DFT results

1. Sc5RhPd4 (space group P4/mmm, #123): r²SCAN+SOC computed Eg 0.00 eV
2. TlSbF6 (space group C2/m, #12), (100) surface, 3.8 Å thick film: HSE computed Eg 6.04 eV
3. Mn2Ni4Zn3 (space group C2/m, #12), (001) surface, 7.4 Å thick film: HSE computed Eg 0.00 eV
4. Nb4CrSi3, (101)-oriented slab, about 9 Å thick, with hafnium in place of the outermost niobium: HISS computed Eg 0.00 eV
5. CsNa2TaS4 (space group I-42m, #121), (100) surface, 3.6 Å thick film: HSE computed Eg 3.23 eV
6. NaLi2LaP2 (space group P-3m1, #164), (11-20) surface, 10.7 Å thick film: MS0 computed Eg 1.43 eV
7. V3Se (space group Pm-3n): r²SCAN computed Eg 0.00 eV
8. MgBeSi2As2P2 (space group C2, #5): GGA-PBEsol computed Eg 0.94 eV
9. BaSrAu4Al2Sn2 (space group Imma, #74): r²SCAN computed Eg 0.00 eV
10. In4Sn5 (space group C2/m, #12), (010) surface, 9.6 Å thick film: N12 computed Eg 0.00 eV
11. ZrTiSi (space group P4/nmm, #129): DFT-LDA computed Eg 0.00 eV
12. K2MgH4 (space group I4/mmm, #139), (001) surface, 13.4 Å thick film: LAK computed Eg 3.45 eV
13. CsAlSe2 (space group C2/c, #15), (001) surface, 5.5 Å thick film: HSEsol computed Eg 3.45 eV
14. PtPd4 (space group I4/m, #87), (110) surface, 13.0 Å thick film: HSE12s computed Eg 0.00 eV
15. Co2ZnSi (space group P4/mmm, #123): DFT-LDA computed Eg 0.00 eV
16. Zr6FeCo5 (space group Cmmm, #65), (010) surface, 6.7 Å thick film: HSE computed Eg 0.00 eV
17. Ba3Hf3As2P4 (space group P-1, #2): HISS computed Eg 0.00 eV
18. SiGe (space group Pnnm, #58), (100) surface, 11.1 Å layer with hydrogen surface passivation: GGA-PBEsol computed Eg 1.08 eV; vs experiment: Si0.5Ge0.5 (alloy, amorphous): optical gap 1.43 eV (film, hydrogenated a-Si,Ge:H, about 50 at.% Ge, magnetron sputtered, Tauc plot)
19. layered perovskite Sr2RuO4 (space group I4/mmm), (001) surface, 12.7 Å film: DFT-LDA computed Eg 0.00 eV
20. SrPd2Sb2 (space group P4/nmm, #129), (100) surface, 13.9 Å thick film: MS-B86bl computed Eg 0.00 eV; vs experiment: bulk SrPd2Sb2 (CaBe2Ge2 type, P4/nmm): band gap 0 eV (a metal, no gap)
21. Au2Al (space group Cmc2_1, #36), (010) surface, 13.3 Å thick film: BEEF-vdW computed Eg 0.00 eV; vs experiment: bulk Au2Al (phase not stated): band gap 0 eV (metallic, no gap)
22. AuBiO2 (space group P21/m), (010) surface, 10.9 Å film: r²SCAN computed Eg 1.76 eV
23. Ag2S3 (space group Fdd2, #43): HISS computed Eg 2.44 eV
24. Na2Ge2BiSbTe6 (space group Cm, #8): HSE computed Eg 1.21 eV